First-principles data

Sn2Cu3Ag3 (#38) | SevenNet-0 (machine-learned potential) | GH: 13.45 GPa | Hill-averaged Young's modulus: 38.44 GPa
palladium(IV) oxide (PdO2) (#141) | MACE-MPA-0 (machine-learned potential) | GH: 43.60 GPa | Hill-averaged Young's modulus: 117.6 GPa | energy relative to the rutile phase: 109.7 meV atom⁻¹ | Poisson's ratio (Voigt–Reuss–Hill average): 0.349 | polycrystalline P-wave velocity: 5.641 km s⁻¹ | transverse elastic wave velocity in the polycrystal: 2.718 km s⁻¹
InScN2 (#187) | PET-OMat-S (machine-learned potential) | GH: 62.29 GPa | Hill-averaged Young's modulus: 163.7 GPa | stiffness matrix element C11: 219.0 GPa | stiffness matrix element C12: 141.9 GPa | stiffness matrix element C13: 95.85 GPa | stiffness matrix element C33: 220.2 GPa
4H diamond (C) (P63/mmc) | r²SCAN | GH: 551.4 GPa | Hill-averaged Young's modulus: 1175 GPa | stiffness matrix element C11: 1223 GPa | stiffness matrix element C12: 94.29 GPa | stiffness matrix element C13: 32.25 GPa [expt.: C (cubic, Fd-3m): shear modulus 532.23 GPa (298 K); C (diamond, Fd-3m): Young's modulus 1100 GPa (bulk)]